First-principles data

crystal & space group & theory & calculated least direct gap [eV] \\
\hline
Sr2CeO4 & Pnma & DFT-HSE06 & 3.48 \\
copper beryllium oxide (Cu$_2$Be$_4$O$_5$) & C2, #5 & r2SCAN+U & 2.54 \\